Within r2SCAN+SOC, ScZrFeCo in P4mm, No. 99 is found to have a Fe orbital moment for magnetization along the c axis of 0.028 μB and a m_orb(Fe) for M ∥ a of 0.035 μB.

EuMn(CO3)2 in R-3 was studied in r2SCAN+U, where its TCW equals -6.6 K.

Within r²SCAN, Mg3ZrIr4 in P4/mmm, No. 123 is found to have an electric field gradient Vzz at Ir of -4.83 ×10²¹ V/m², an iridium electric field gradient (EFG) asymmetry parameter of 0.86, an absolute value of eQV_zz/h at the iridium nucleus of 95.3 MHz and a highest zero-field quadrupole resonance frequency of the Ir nuclei of 53.3 MHz.

An In-site vacancy in Sr2InNbO6 in P21/c, No. 14 was studied in r2SCAN with HSE06 band edges, where its number of unpaired electrons in the 0 charge state equals 1 and its number of unpaired electrons in the -1 charge state equals 0.00.

Sn vacancy in SnGe7Te8 in R3m (in the growth that favours it most) was studied in r2SCAN+rVV10 with HSE06 band edges (remark: Its formation energy is below zero at every Fermi level, so either the crystal takes up this defect in bulk, or a competing phase that would limit it isn't listed), where its ΔHf (EF = E_VBM + Eg/2) equals -0.88 eV.

La6AuIn3 in Pnnm, No. 58 was studied in r²SCAN, where its electric field gradient Vzz at Au equals 49.1 ×10²¹ V/m², its gold electric field gradient (EFG) asymmetry parameter equals 0.02, its absolute value of eQV_zz/h at the gold nucleus equals 650 MHz and its highest zero-field quadrupole resonance frequency of the Au nuclei equals 325 MHz.

A S-site vacancy in rhombohedral MoS2 (Wyckoff position 3a (0, 0, 0.42)) was studied in HSE, where its zero-phonon line for hole capture in charge state -1 equals 0.75 eV, its structural relaxation energy after a defect of charge -1 captures a hole equals 0.10 eV, its mean energy of the phonons coupled to hole capture by a centre of charge -1 equals 27 meV, its emission peak energy for radiative hole capture in charge state -1 equals 0.65 eV and its PL FWHM (300 K, hole capture, initial charge -1) equals 0.17 eV.

Sr2CaZn in Imm2, No. 44 was studied in r²SCAN, where its absolute value of eQV_zz/h at the zinc nucleus equals 3.95 MHz and its highest zero-field quadrupole resonance frequency of the Zn nuclei equals 1.16 MHz.